We ran r²SCAN on Sr2Pt4AgSn3 in P-4m2, No. 115 and found that its colour CIELAB (L*) is 78, its colour CIELAB (a*) is 0.00, its colour CIELAB (b*) is 6 and its colour CIELAB (C*) is 6.
We ran r²SCAN on LaAl in Cmcm, No. 63 and found that its colour CIELAB (L*) is 83, its colour CIELAB (a*) is 0.00, its colour CIELAB (b*) is -1 and its colour CIELAB (C*) is 1.
We ran r²SCAN on BaPdSn in P2_1/c, No. 14 and found that its colour CIELAB (L*) is 73, its colour CIELAB (a*) is 5, its colour CIELAB (b*) is 3 and its colour CIELAB (C*) is 6.
We ran r²SCAN on Ni5Zn2Si in I4/mmm and found that its colour CIELAB (L*) is 81, its colour CIELAB (a*) is 0.00, its colour CIELAB (b*) is 10 and its colour CIELAB (C*) is 10.